Simulation summary

Calculations on gaseous GeHF⁻ (doublet, anion of: fluorogermylene) with ωB97X-D3(BJ) yield a harmonic wavenumber (mode 1 of 3 in ascending order) of 513 cm-1, a harmonic wavenumber (mode 2 of 3 in ascending order) of 712 cm-1 and a harmonic wavenumber (mode 3 of 3 in ascending order) of 1725 cm-1.